Computed values

Q: What does r²SCAN give for rhombohedral ordered Mg0.25Cd0.25Zn0.5Te (R3m)?
A: The hole effective mass m_h* harmonically averaged over directions is 0.306 m_e.

Q: What does PBEsol give for cubic CsRbAuBr (F-43m) (remark: without LO-TO splitting)?
A: The highest optical phonon frequency at Γ is 74 cm^-1.

Q: What does rVV10 give for Hf2VSe4Te2 (P3m1) (remark: without LO-TO splitting)?
A: The highest optical phonon frequency at Γ is 235 cm^-1.

Q: What does r²SCAN give for tetragonal LaPdZnGe2 (I-4m2) (-2% equibiaxial strain in (110)) (remark: without LO-TO splitting)?
A: The highest optical phonon frequency at Γ is 244 cm^-1.